Task: estimate the rev-vdW-DF2 result for 1T-HfSe2 (biaxially strained by +1.5% in the (0001) plane).
Answer: lowest optical phonon at the zone centre (negative if imaginary) 93.39 cm⁻¹

Q: What does GGA-PBEsol give for ordered Zn0.25Cd0.75S (P-43m)?
A: The shear modulus (Hill average) is 20.84 GPa, the Young's modulus (Hill average) is 56.56 GPa, the elastic constant C11 is 81.84 GPa, the elastic constant C12 is 57.76 GPa and the elastic constant C44 is 30.10 GPa.

Q: What does r2SCAN meta-GGA give for Mo (Im-3m)?
A: The density is 10.20 g/cm³, the mean distance to the nearest neighbour is 2.728 Å, the lattice constant a is 3.150 Å and the mean distance from the Mo site to its 8 nearest neighbours is 2.728 Å.
Experimentally, Mo (Im-3m) has a density of 10 g/cm³ and a = 3.15 Å.

Q: What does GGA-PBEsol give for Zr2CN (R-3m)?
A: The density of states within about 0.2 eV of the Fermi level is 0.255 states/eV per atom and the mean Fermi velocity is 8.240 10⁵ m/s.

Task: estimate the GGA-PBEsol result for Cr2 Ni1 Se4 (Fd-3m) (remark: doubtful).
Answer: density of states within about 0.4 eV of the Fermi level 0.551 states/eV per atom, spin polarisation near the Fermi level 54.40 % and largest spin moment on one atom 2.809 μB

Task: estimate the GGA-PBE result for perovskite SrVO3 (magnetic ordering: ferromagnetic).
Answer: energy of formation -2.77 eV per atom

Task: estimate the Stillinger-Weber (force field) result for ordered ZnS0.6Se0.4 (Cm).
Answer: volume 21.1 Å³ per atom

Task: estimate the GGA-PBE result for Ag8 K1 Y1 (C2/m) (biaxially strained by -4.5% in the (001) plane).
Answer: longest distance from Y to its first shell of neighbours 3.987 Å and strain normal to the (001) plane 9.585 %

Task: estimate the GGA-PBE result for Ba1 O6 Pb1 Sn1 Sr1 (P3m1).
Answer: hole mass (harmonic mean over directions) 2.480 m_e

Q: What does GGA-PBE give for NbZrSi2O8 (I-4m2)?
A: The volume is 11.0 Å³ per atom.

Q: What does GGA-PBEsol give for Li1 Sb1 Te2 (P-3m1) (under uniaxial strain of -3% in the [0001] direction)?
A: The lattice constant a is 4.297 Å, the lattice constant c is 6.760 Å, the density is 5.897 g/cm³, the mean distance to the nearest neighbour is 2.971 Å, the shortest distance from Sb to its first shell of neighbours is 3.069 Å and the longest distance from Sb to its first shell of neighbours is 3.069 Å.

Task: estimate the AM05 result for ordered Ta0.5Nb0.5Co2 (F-43m) (magnetic ordering: ferromagnetic) (remark: doubtful: it includes the strain energy of another functional's geometry).
Answer: energy of formation -0.21 eV per atom

Task: estimate the B3LYP result for tetragonal PbTiO3.
Answer: computed band gap 3.15 eV

Q: What does GGA-PBE give for C6 Si5 Sn1 (P3m1) (+3% [11-20] uniaxial strain, lateral dimensions fixed)?
A: The mean electron mass is 0.38 electron masses.

Task: estimate the GGA-PBEsol result for In1 Na2 Pb1 (F-43m) (remark: without LO-TO splitting).
Answer: top optical phonon 153 cm⁻¹

Task: estimate the GGA-PBEsol result for Ba2FeNbO6 (P4/mmm) (-1% biaxial strain in the (110) plane) (remark: not the ground state).
Answer: lattice constant a 3.985 Å, lattice constant c 8.179 Å, density 6.641 g/cm³, mean distance to the nearest neighbour 2.131 Å, shortest distance from O to its first shell of neighbours 1.957 Å and longest distance from O to its first shell of neighbours 2.132 Å